DFT results

1. PtNiCu2Al4 (Pmmm), -2% biaxial strain in the (001) plane: DFT-PBEsol computed band-gap energy 0.00 eV
2. MoB2 (P63/mmc), +4.5% biaxial strain in the (11-20) plane, other dimensions held: DFT-PBEsol computed band-gap energy 0.00 eV; vs measured: unstrained MoB2 (hexagonal, P6/mmm): band gap = 0 eV (metallic, no gap)
3. boron nitride (Fmm2, no. 42), [010] axis strained uniaxially by +2%: HSE06@PBE computed band-gap energy 4.73 eV; vs measured: unstrained BN (phase not stated): band gap = 6.0 eV (indirect)
4. CdMgCl4, sheet, +1.6% biaxial strain in its plane: hybrid DFT (HSE06) computed band-gap energy 5.56 eV
5. Sc2In2BN5 (Cm, no. 8): HSEsol computed band-gap energy 1.82 eV
6. rutile GeO2 (P42/mnm), at 2.5 GPa: r2SCAN+rVV10 computed band-gap energy 2.44 eV; vs measured: GeO2 (rutile, P42/mnm) at ambient pressure: optical gap = 5.35 eV (direct-allowed transition)
7. GeSiO4 (P2_1, no. 4), at a pressure of 2 GPa: HSE06@PBE computed band-gap energy 6.53 eV
8. NbMo3 (Cmmm, no. 65), [010] axis strained uniaxially by -1%: DFT (r2SCAN) computed band-gap energy 0.00 eV
9. LaAu3SiAl (P2/m): r2SCAN+D4 computed band-gap energy 0.00 eV
10. scheelite-type YVO4 (I41/a): PBE0 computed band-gap energy 5.09 eV; vs measured: YVO4 (I41/amd): optical gap = 4.0 eV (absorption edge, approximate)
11. 2H-SnS2 (P-3m1): r2SCANh computed band-gap energy 2.09 eV; vs measured: band gap = 2.2 eV (CdI2 type, berndtite)
12. Tl2Al2SSe3 (P3m1, no. 156): hybrid DFT (HSE06) computed band-gap energy 1.36 eV